Calculated properties

Within HSE06+D3(BJ), interstitial O near the interface of amorphous Al2O3 on monolayer MoS2 (5.5 Å into the amorphous Al2O3 from interface 1, bonded to 2 Al + 1 O at charge +1, bonded to 3 Al at charge -2) (remark: one site in one model; its depth differs with its charge) is found to have a net spin moment (charge state -2) of 0.00 μB, a length of the O atom's shortest bond, to Al (charge state -2) of 1.809 Å and an intrinsic atomic orbital (IAO) charge of the O atom (charge state -2) of -0.91 e.